Calculated properties

Crystal & System & Theory & Remark & σ$_{ion}$ (total, electron impact, 12 eV) [Å²] & σ$_{ion}$ (total, electron impact, 15 eV) [Å²] & σ$_{ion}$ (total, electron impact, 20 eV) [Å²] & σ$_{ion}$ (total, electron impact, 30 eV) [Å²] & σ$_{ion}$ (total, electron impact, 50 eV) [Å²] & σ$_{ion}$ (total, electron impact, 70 eV) [Å²] \\
\hline
gaseous AlH3(SMe2) & name: (dimethyl sulfide)trihydridoaluminium & binary-encounter-Bethe (BEB) theory on G0W0 levels//ωB97X-D3(BJ) & not checked against measurements & 0.864 & 2.73 & 6.34 & 11.1 & 14.2 & 14.5 \\
gaseous Ni(O)H & name: hydridooxonickel & binary-encounter-Bethe (BEB) theory on G0W0 levels//ωB97X-D3(BJ) & not checked against measurements; a ground state's spin is unsure & 0.0920 & 0.667 & 1.74 & 3.21 & 4.65 & 5.19 \\
gaseous ZnCl2(AsH3) & name: (arsine)dichlorozinc & binary-encounter-Bethe (BEB) theory on G0W0 levels//ωB97X-D3(BJ) & not checked against measurements & 0.433 & 2.39 & 5.93 & 10.7 & 14.3 & 14.9 \\
gaseous CH2=CF & name: 1-fluorovinyl radical & binary-encounter-Bethe (BEB) theory on G0W0 levels//ωB97X-D3(BJ) & not checked against measurements & 0.166 & 0.581 & 1.50 & 3.24 & 4.91 & 5.43 \\